First-principles data

- Hf3Si4Ta4Ti (space group Amm2, No. 38): PET-OMAD-S (machine-learned potential) volume per atom 17.2 Å³ per atom
- Au4Ba3In2 (space group C2/m, No. 12): DFT-r2SCAN volume per atom 29.5 Å³ per atom